Formula, Symmetry, System, Method, Remark, Result
hexagonal SrAlSi (strontium aluminum silicide), "P6̄m2, no. 187", "gallium substituting for aluminum, substituted fraction x = 1/8", LAK, -, density of states within about 0.4 eV of the Fermi energy 0.346 states/eV per atom
monoclinic Nb₂Cr₂CN, "P2₁/m, no. 11", -, BLYP, -, density of states within about 0.4 eV of the Fermi energy 0.459 states/eV per atom
monoclinic ordered Hf₁.₅Ti₁.₅CN₂, "Cm, no. 8", "zirconium substituting for titanium (next to 1 C and 5 N), substituted fraction x = 1/9", r²SCAN, -, density of states within about 0.4 eV of the Fermi energy 0.288 states/eV per atom
tetragonal TiCu intermetallic, "P4/nmm, no. 129", "neutral copper vacancy defect, 32-atom simulation cell, -1.5% equibiaxial strain parallel to (001)", LDA, -, density of states within about 0.4 eV of the Fermi energy 0.599 states/eV per atom
tetragonal Ag₆InSn intermetallic, "P4/mmm, no. 123", "neutral indium vacancy defect, calculated in a cell of 32 atoms", r2SCAN+D3(BJ), -, density of states within about 0.4 eV of the Fermi energy 0.310 states/eV per atom
Sc2CuAg, Fm-3m, -, AM05, -, density of states within about 0.4 eV of the Fermi energy 0.903 states/eV per atom; frequency of the highest optical mode at Γ in the computed cell 224.2 cm-1; mixing energy relative to ScAg and ScCu in the Pm3̄m structure 23.34 meV atom⁻¹
trigonal GeSi₃C₃Sn, "P3m1, no. 156", -, GGA-PBE, -, density of states within about 0.4 eV of the Fermi energy 0.149 states/eV per atom
Ge3C2S2, P3, "As substituting for S (3-fold site), 1 in 8", r²SCAN, -, density of states within about 0.4 eV of the Fermi energy 0.087 states/eV per atom
orthorhombic ZrTi₂TaSi₈ (zirconium titanium tantalum silicide), "Pmm2, no. 25", "antimony substituting for silicon (site 4 of 8), with 6.25% antimony", r²SCAN, -, density of states within about 0.4 eV of the Fermi energy 0.372 states/eV per atom
cubic V₃Co intermetallic, "Pm3̄n, no. 223", "nickel substituting for cobalt, substituted fraction x = 1/8", GGA-PBEsol, -, density of states within about 0.4 eV of the Fermi energy 1.001 states/eV per atom
trigonal Sn₆C₅Ge, "P3m1, no. 156", "nitrogen substituting for carbon (site 5 of 5), substituted fraction x = 1/15", LDA, -, density of states within about 0.4 eV of the Fermi energy 0.235 states/eV per atom
tetragonal Cu₂SiO₄, "I4₁/amd, no. 141", -, vdW-DF-cx, -, density of states within about 0.4 eV of the Fermi energy 0.610 states/eV per atom; largest atomic spin magnetic moment 0.002 μB
rhombohedral ordered In₀.₅Al₀.₅As₀.₅Sb₀.₅, "R3m, no. 160", "sulfur substituting for arsenic, substituted fraction x = 1/7", GGA-PBE, doubtful, density of states within about 0.4 eV of the Fermi energy 0.139 states/eV per atom
B2 CoFe, "Pm3̄m, no. 221", -, GGA-PBEsol, doubtful, density of states within about 0.4 eV of the Fermi energy 0.742 states/eV per atom; DOS spin polarization near EF -56.12 %
tetragonal NaAlSi (sodium aluminum silicide), "P4/nmm, no. 129", "germanium substituting for aluminum, substituted fraction x = 1/8", GGA-PBE, -, density of states within about 0.4 eV of the Fermi energy 0.168 states/eV per atom
orthorhombic ScTaGa₂As₂ (scandium tantalum gallium arsenide), "F222, no. 22", -, r2SCAN+rVV10, -, density of states within about 0.4 eV of the Fermi energy 0.389 states/eV per atom
monoclinic Os₄Cd₃Si₃ (osmium cadmium silicide), "C2/m, no. 12", -, r²SCAN, -, density of states within about 0.4 eV of the Fermi energy 0.604 states/eV per atom
ZrTa2Nb3N6, Cm, "neutral Zr-on-Ta antisite (site 1 of 2), 36-atom cell", GGA-PBEsol, -, density of states within about 0.4 eV of the Fermi energy 0.289 states/eV per atom
Ta7Nb, Im-3m, "Sc substituting for Ta (next to 8 Ta), 1 in 28", r²SCAN, -, density of states within about 0.4 eV of the Fermi energy 1.259 states/eV per atom
WGe2, I4/mmm, "neutral Ge vacancy, 27-atom cell", GGA-PBE, -, density of states within about 0.4 eV of the Fermi energy 0.386 states/eV per atom
tetragonal YNi₂Si₂ (yttrium nickel silicide), "I4/mmm, no. 139", "aluminum substituting for nickel, substituted fraction x = 1/10", GGA-PBE, -, density of states within about 0.4 eV of the Fermi energy 0.525 states/eV per atom
orthorhombic ordered Ta₁.₅Nb₁.₅Sn, "Pmm2, no. 25", "zirconium substituting for tantalum (site 2 of 2), with 16.7% zirconium", GGA-PBEsol, doubtful, density of states within about 0.4 eV of the Fermi energy 1.036 states/eV per atom
orthorhombic TiVNb₂O₈ (titanium vanadium niobium oxide), "C222, no. 21", -, GGA-PBEsol, -, density of states within about 0.4 eV of the Fermi energy 0.462 states/eV per atom; DOS spin polarization near EF 61.88 %; largest atomic spin magnetic moment 1.893 μB; mixing energy relative to VNbO₄ and TiNbO₄ in the I4̄m2 structure -13.08 meV atom⁻¹
rhombohedral ordered Ga₀.₅Al₀.₅P₀.₅Sb₀.₅, "R3m, no. 160", "-2.25% biaxial strain in the (0001) plane, indexed on the ordered cell", RPBE, -, density of states within about 0.4 eV of the Fermi energy 0.055 states/eV per atom
orthorhombic Ti₂NbN₃ (titanium niobium nitride), "Immm, no. 71", "neutral nitrogen vacancy defect (site 1 of 2), calculated in a cell of 30 atoms", GGA-PBE, -, density of states within about 0.4 eV of the Fermi energy 0.444 states/eV per atom
SnSiGe2, Pm, "Al substituting for Si (site 1 of 3), 1 in 6", vdW-DF-C09, -, density of states within about 0.4 eV of the Fermi energy 0.140 states/eV per atom
monoclinic ordered Sn₀.₅Ge₀.₃Si₀.₂, "Cm, no. 8", -, GGA-PBE, -, density of states within about 0.4 eV of the Fermi energy 0.092 states/eV per atom
orthorhombic Ti₂TaVSi₄ (titanium tantalum vanadium silicide), "Pmm2, no. 25", "neutral tantalum vacancy defect, calculated in a cell of 32 atoms", RPBE, -, density of states within about 0.4 eV of the Fermi energy 0.620 states/eV per atom
trigonal CoAuAl₃ intermetallic, "P3m1, no. 156", "neutral aluminum vacancy defect (11-fold site), calculated in a cell of 30 atoms", LDA, -, density of states within about 0.4 eV of the Fermi energy 0.367 states/eV per atom
monoclinic ordered NiGe₀.₅Si₀.₅, "P2₁/m, no. 11", "neutral nickel vacancy defect (site 1 of 2), calculated in a cell of 32 atoms", GGA-PBE, -, density of states within about 0.4 eV of the Fermi energy 0.327 states/eV per atom
orthorhombic TiSe (titanium selenide), "Pnma, no. 62", "neutral selenium vacancy defect, calculated in a cell of 32 atoms", GGA-PBEsol, -, density of states within about 0.4 eV of the Fermi energy 0.670 states/eV per atom
tetragonal Re₂CrMoO₁₂ (rhenium chromium molybdenum oxide), "I4/mmm, no. 139", -, GGA-PBEsol, -, density of states within about 0.4 eV of the Fermi energy 0.240 states/eV per atom; modulus of rigidity (Hill average) 116.5 GPa; E_VRH 299.3 GPa; frequency of the highest optical mode at Γ in the computed cell 1047 cm-1; polycrystalline Poisson's ratio ν (Hill average) 0.284; aggregate compressional wave velocity VP 8.195 km/s